Calculated properties

ZrSeS (space group F-43m) by r2SCAN+rVV10 => formation enthalpy -1.67 eV/atom
9R-BaRuO₃ by r²SCAN => formation enthalpy -2.04 eV/atom
Mg₃BSb₃ (space group P6₃/m) by r2SCAN+rVV10 => formation enthalpy 0.01 eV/atom
YIr₃ (space group P6₃/mmc) by r²SCAN => formation enthalpy -0.65 eV/atom
Ir₂ZnB₂ (space group I4/mmm) by r²SCAN => formation enthalpy -0.35 eV/atom
Mg₂HfSe₄ (space group P4₁22) by r2SCAN+rVV10 => formation enthalpy -1.46 eV/atom
ScZr2O4N (space group Cmcm) by r²SCAN => formation enthalpy -3.34 eV/atom
ordered Cd₀.₅Zn₀.₅GeN₂ (space group I-4) by r²SCAN => formation enthalpy -0.15 eV/atom
RbNaLi6Si8O20 (space group C2/m) by r2SCAN+rVV10 => formation enthalpy -2.82 eV/atom
ScHfO₃(OH) (space group P2₁/c) by r²SCAN => formation enthalpy -3.20 eV/atom
Zr₂Ti₂C₃As (space group P6₃/mmc) by r²SCAN => formation enthalpy -1.02 eV/atom
La₁₆CuNi₇O₃₂ (space group P-1) by r2SCAN+U => formation enthalpy -3.02 eV/atom
Ca₂AcPBr₄ (space group P3m1) by r²SCAN => formation enthalpy -2.13 eV/atom
Ti₂Nb₂N₃ (space group Pmma) by r²SCAN => formation enthalpy -1.49 eV/atom
Ag₆As₄O₁₃F (space group Cm) by r²SCAN => formation enthalpy -0.91 eV/atom
Cs₅Ti₄O₆F₉ (space group P6₃/mmc), no spin by HSE06 => formation enthalpy -3.09 eV/atom
Li₄Hg₂₉Mn₂Se₃₂ (space group Cmm2) by r2SCAN+rVV10 => formation enthalpy -0.34 eV/atom
K₂Pd₃S₄ (space group Fmmm) by r²SCAN => formation enthalpy -0.84 eV/atom
BaLaAlTiO₆ (space group P4/nmm) by r²SCAN => formation enthalpy -3.51 eV/atom
Sr₂Au₂O₇ (space group Imma) by r²SCAN => formation enthalpy -1.17 eV/atom
Mn₂Ir₃Pd₂ (space group I4/mmm) by r²SCAN => formation enthalpy -0.29 eV/atom
Lu3YS6 (space group Fdd2) by r²SCAN => formation enthalpy -2.34 eV/atom
BaCu₆HgIn₆O₁₄ (space group R-3) by HSE06 => formation enthalpy -1.24 eV/atom
La4Cu2Ga2Si2BrF (space group R3m) by r2SCAN+rVV10 => formation enthalpy -1.31 eV/atom